Formula & Symmetry & System & Theory & Result \\
\hline
CoSn(BO3)2 & R-3 & (01-12) slab, top layer half a plane of B2O2, then 2 O & r²SCAN+U & vertical relaxation of surface oxygen (negative towards the centre of the slab) -0.16 angstrom; vertical relaxation of surface boron (negative towards the centre of the slab) -0.57 angstrom \\
Ba2Si5N8 & Pmn21 & (100) slab, top layer half a plane of Si2N4, then Ba2Si3N4 & DFT (r2SCAN) & vertical relaxation of surface silicon (negative towards the centre of the slab) -0.28 angstrom \\
Dy2MgGe2 & P4/mbm & (110) slab, top layer half a plane of Mg, then Dy & DFT (r2SCAN) & vertical relaxation of surface magnesium (negative towards the centre of the slab) -0.10 angstrom \\
Sc4AsS3 & I4/mmm & (100) slab, top layer Sc4AsS3, then Sc4AsS3 & DFT (r2SCAN) & vertical relaxation of surface scandium (negative towards the centre of the slab) -0.20 angstrom; vertical relaxation of surface arsenic (negative towards the centre of the slab) 0.29 angstrom; vertical relaxation of surface sulfur (negative towards the centre of the slab) 0.05 angstrom \\
β-TeO2 & - & (021) slab, top layer O, then Te & r²SCAN+rVV10 & vertical relaxation of surface oxygen (negative towards the centre of the slab) 0.04 angstrom \\
MgMo2O7 & P21/c & (11-2) slab, top layer O (out of 3 O), then O (out of MoO2), half a plane of O, O, MoO (out of MoO2), MoO, 2 O (out of 3 O) and MgO & DFT (r2SCAN) & vertical relaxation of surface oxygen (negative towards the centre of the slab) -0.05 angstrom \\
NaAuIn2 & Cmcm & (010) slab, top layer Na, then 2 In & DFT (r2SCAN) & vertical relaxation of surface sodium (negative towards the centre of the slab) 0.01 angstrom \\
Sr2Cu2CoO2S2 & I4/mmm & (001) slab, top layer half a plane of Cu, then S & DFT (r2SCAN) & vertical relaxation of surface copper (negative towards the centre of the slab) -0.57 angstrom \\